- GaN (gallium nitride), F–Zn defect pair (F(i)–Zn(Ga)), charge -1, spin 1/2, about Cs symmetry, nucleus: Ga with 4 N at 1.94 to 1.96 Å, 1.94 Å from the atom with the most spin, mean of 2 alike: DD-PBE0 on HSE06 geometries ⁶⁹Ga nuclear quadrupole coupling eQV_zz/h 18.6 MHz, ∫(ρ↑ − ρ↓) dV over the atom's Voronoi cell -0.006 electrons